diamond-cubic germanium, complex formed by H in an interstitial position and In on a lattice site, at the measured lattice, charge 0, atom: Ge with 1 H at 1.57 Å and 3 Ge at 2.43 Å, 1.6 Å from the defect by r2SCAN ΔSCF (remark: such values missed their lab check; one k-point can split like atoms by about 0.3 eV) → ΔBE(Ge 2p) vs. defect-free bulk 0.25 eV, initial-state component of the germanium 2p XPS chemical shift, referenced to the defect-free host 0.19 eV, final-state term of the Ge 2p CLS (referenced to the defect-free bulk) 0.06 eV